tetragonal lanthanum niobate, interstitial Nb, in the growth limit that most favours this defect; r²SCAN with HSE06 band edges (remark: further charges may be stable); formation energy with Fermi level at valence band top (charge -1): 8.19 eV
ZrPt2Au (I-4m2), 197Au Mössbauer spectrum; r2SCAN; quadrupole splitting (Au): -0.01 mm/s